DFT results

Q: What does HSE06 ΔSCF on r2SCAN+rVV10 geometries give for a surface Zr atom (bonded to 6 O, and to Cl of the adsorbate; 1.7 Å below the adsorbate-free surface's top heavy atom) beside reacted HfCp2Cl2 (split into C10H10ClHf (on O) and Cl (on Zr)) on (-111)-oriented monoclinic ZrO$_2$ after surface hydroxylation (4.5 × 10¹⁴ OH/cm² in bridging sites) (adsorbed at a surface density of 0.75 × 10¹⁴ per cm²) (remark: its lab check passed, but had no case like this; other products may be lower; less sure for a transition metal in a compound)?
A: The Zr 3d5/2 relative binding energy (substrate line set to zero) is 0.11 eV.